Simulation summary

According to rev-vdW-DF2, bond cleavage in SiF2CH3* yielding CH3* and SiF2* on a hexagonal MoSi2(10-11) surface terminated by Si atoms (remark: this method missed its lab check) has an activation barrier from the adsorbed reactant of 0.47 eV. According to optB88-vdW//rev-vdW-DF2, the H-transfer step from adsorbed CH2CHCCH2 to the Rh(211) surface, CH2CHCCH2* → CH2CHCCH* + H* (remark: the same calculation in rev-vdW-DF2 missed its lab check) has an activation barrier from the adsorbed reactant of 0.48 eV.